Calculated properties

C2H6Cd3I6N2O2 in Pnnm by DFT-HSE06 => calculated minimum direct band gap 3.46 eV, calculated band gap with SOC 3.18 eV, calculated direct band gap with SOC 3.30 eV
ordered Rb0.5K0.5ScBr4 in R-3 by r2SCAN+rVV10 => calculated minimum direct band gap 4.30 eV